First-principles data

According to hybrid DFT (HSE06), fluorine incorporated in place of oxygen in an amorphous Ga-Zn-O network (Ga-to-Zn ratio of 5 to 1) (at an O site originally bonded to Ga at 1.90 Å, Ga at 1.92 Å, Zn at 2.01 Å, Zn at 2.12 Å, Fermi level at the conduction band minimum, against ½F2 and ½O2) (remark: a learned potential made the glass; not checked against measurements; one site in one model; includes a lasting rearrangement of the glass) has an E_f (q = +1) of -0.39 eV.
According to r2SCAN on r2SCAN+rVV10 geometries, a surface O atom (bonded to 2 Ti, and to Al of the adsorbate; level with the adsorbate-free surface's top heavy atom) beside intact adsorbed AlMe2(OiPr) on bare anatase TiO2(101) (coverage 0.86 per nm²) has a net Bader charge of the oxygen atom in the ground state of -1.31 e and a Bader charge on O in the core-hole state, including the charge of the hole of -0.82 e.
At the LAK on r2SCAN geometries level, GaP (F-43m) with Zn on 6.25% of the Ga sites (1.5×10²¹ cm⁻³) (periodic array of neutral dopants, at the undoped r2SCAN lattice, no spin-orbit coupling) (remark: not checked against measurements) shows a valence band maximum minus Fermi energy for the pristine crystal with an equal number of holes in the rigid-band picture of 0.324 eV and an electronic density of states at EF from the undoped band structure, held rigid with the same number of valence band holes of 7.6e+21 per eV per cm³.
According to r2SCAN ΔSCF on r2SCAN+rVV10 geometries, a surface O atom (bonded to 2 H and Zn; donating 2 H bonds to O; 0.6 Å above the adsorbate-free surface's top heavy atom) beside reacted iPrOH (split into C3H7O (on Zn) and H (on O)) on hydroxylated wurtzite ZnO(0001), with 5.6 bridging OH per nm² (coverage 0.92 per nm²) (remark: the slab has an unscreened polarization field; the slab's own field lowers the top's lines by roughly 0.2 eV against the substrate's; other products may be lower) has an O 1s core ionization energy (relative to the vacuum level of the surface with no adsorbate, calibrated using one experimental peak) of 535.50 eV, an O 1s core-level shift with respect to the substrate line of 2.22 eV and an initial-state contribution to the O 1s core-level shift relative to the substrate peak of 0.60 eV.